DFT results

Formula & Symmetry & System & Theory & Calculated min. direct gap [eV] \\
\hline
SnGe$_4$Si & Imm2, orthorhombic & (010) facet, 4.1 Å thick hydrogen-passivated film & DFT-PBE & 1.376 \\
Pt$_3$SSe$_5$ & Cm, monoclinic & two-dimensional (2D) nanosheet, 2L & DFT (LDA) & 0.309 \\
InGaPAs & Cm, monoclinic & (010) facet, slab thickness = 8.1 Å & HSE06@PBE & 1.957 \\
Ga$_2$AlAsSb$_2$ & Imm2, orthorhombic & (010) facet, slab thickness = 8.5 Å & DFT-PBE & 0.798 \\